We ran DD-PBE0 on HSE06 geometries on vanadium (V, which isn't a vacancy) on Si's site next to interstitial F in 4H-SiC (P63mc) (4H polytype, charge -2, spin 1, on the hexagonal site of Si, about Cs symmetry, nucleus: V with 1 F at 1.92 Å and 4 C at 2.03 to 2.09 Å, part of the defect and with the most spin) (remark: not checked against measurements) and found that its CQ(⁵¹V) is 9.42 MHz.
We ran PBEsol on HSE06 geometries on a vanadium substitutional on Zn in wurtzite zinc oxide (#186) (charge +1, spin 1, about C3v symmetry, nucleus: V with 4 O at 1.91 to 1.92 Å, part of the defect and with the most spin) (remark: not checked against measurements) and found that its CQ(⁵¹V) is -0.03 MHz.
We ran DD-PBE0 on HSE06 geometries on a vanadium substitutional on In in bixbyite indium oxide (#206) (charge 0, spin 1, on the In site with 6 O at a mean 2.19 Å, about C2 symmetry, nucleus: V with 6 O at 2.02 to 2.15 Å, part of the defect and with the most spin) (remark: not checked against measurements) and found that its CQ(⁵¹V) is 6.53 MHz.
When a vanadium substitutional on Ge in rutile germanium dioxide (charge 0, spin 1/2, about D2h symmetry, nucleus: V with 6 O at 1.91 to 1.92 Å, part of the defect and with the most spin) is calculated with DD-PBE0 on HSE06 geometries (remark: not checked against measurements), the CQ(⁵¹V) is -10.9 MHz.